Computed values

rev-vdW-DF2 gives the band of the O-H stretch of weakly hydrogen-bonded OH bonded to Si (the 3rd highest in wavenumber of 3 such; one mode per cell) at the reacting site after the step O-H* + HfI4 → O-HfI3* + HI on α-cristobalite SiO$_2$(101) surface with 4.9 single silanol groups per nm² (1.6 nm² cell) (remark: not checked against measurements; the product may have lower forms) an infrared intensity I$_⊥$ (per cell, field perpendicular to the surface plane) of 130 km/mol.